With r2SCAN meta-GGA, we obtain for Au₂AsP₂ (space group C2/m, No. 12) an elastic constant (C44) of 54.6 GPa, an elastic constant (C55) of 34.0 GPa, an elastic constant (C66) of 17.4 GPa, an elastic constant (C15) of -28.2 GPa, an elastic constant (C25) of -1.7 GPa and an elastic constant (C35) of -4.3 GPa.

With r2SCAN meta-GGA, we obtain for Cr2Ni6Pt (space group C2/m) a states at the Fermi level per eV per atom of its element (Cr 3d) of 1.00, a states at the Fermi level per eV per atom of its element (Ni 3d) of 1.13 and a states at the Fermi level per eV per atom of its element (Pt 5d) of 0.62.

Calculations on YCo₂P₂ (space group P4/nmm, No. 129) with r2SCAN meta-GGA yield a states at the Fermi level of 0.44 per eV per atom.

With r2SCAN meta-GGA, we obtain for Pd7GaAs2Te2 (space group I4/mmm) a plasma frequency of 4.76 eV, a rms Fermi velocity of 7.42 ×10⁵ m/s, a resistivity times mean free path of 18.1 ×10⁻¹⁶ Ω m², a lowest plasma frequency of 1.82 eV, a highest plasma frequency of 5.69 eV and a resistivity times mean free path along best axis of 13.4 ×10⁻¹⁶ Ω m².

Calculations on BaAuF4 (space group I4/mcm) with r2SCAN meta-GGA yield a distance to the next valence band of its spin of 0.00 eV.

With r2SCAN+rVV10, we obtain for Ca₂LaCuSe₄ (space group Cmcm, No. 63) a gap slope with pressure of -16.0 meV/GPa, a theoretical gap slope with log volume of 0.97 eV, a theoretical least direct gap slope with log volume of 0.35 eV and a hydrostatic bulk modulus of 60.5 GPa.

Calculations on Mg₅Ag₂Ga₂ (space group C2/m, No. 12) with r2SCAN meta-GGA yield an elastic constant (C11) of 95.3 GPa, an elastic constant (C12) of 38.9 GPa, an elastic constant (C13) of 36.9 GPa, an elastic constant (C22) of 92.5 GPa, an elastic constant (C23) of 39.0 GPa and an elastic constant (C33) of 88.0 GPa.

With r2SCAN meta-GGA, we obtain for Ca₂NbPt₃Si₄ (space group P-4m2, No. 115) a formation energy of -0.9 eV per atom.

With r2SCAN meta-GGA, we obtain for RbAm(CO3)2 (space group C2/c) a volume of 14 Å³ per atom.

Calculations on SrAlSi (space group I4₁md, No. 109) with r2SCAN meta-GGA yield a nearest neighbours (Al–Si) of 2.47 Å and a nearest neighbours (Sr–Si) of 3.32 Å.

Calculations on BaMo₂(PO₄)₃ (space group R-3c, No. 167) with HSE06 hybrid DFT yield a theoretical gap of one spin of 5.45 eV.

Calculations on Hf₃Ti₄As₄ (space group Immm, No. 71) with r2SCAN meta-GGA yield a mean Bader charge (Hf) of 1.20 e, a mean Bader charge (Ti) of 0.98 e and a mean Bader charge (As) of -1.88 e.

Calculations on OsC₃O₃I₂ (space group C2/m, No. 12) with r2SCAN+rVV10 yield a distance to the next valence band of 0.00 eV.

Calculations on RhSnS₃ (space group P2₁/m, No. 11) with r2SCAN+rVV10 yield a states at the Fermi level of 0.37 per eV per atom.

With r2SCAN meta-GGA, we obtain for Yb₂FeAl₃ (space group R-3m, No. 166) a plasma frequency of 3.10 eV, a rms Fermi velocity of 3.10 ×10⁵ m/s, a resistivity times mean free path of 17.8 ×10⁻¹⁶ Ω m², a lowest plasma frequency of 3.10 eV, a highest plasma frequency of 3.12 eV and a resistivity times mean free path along best axis of 17.5 ×10⁻¹⁶ Ω m².

Calculations on Li₃Ca₂US₆ (space group C2/m, No. 12) with r2SCAN meta-GGA yield a formation energy of -1.9 eV per atom.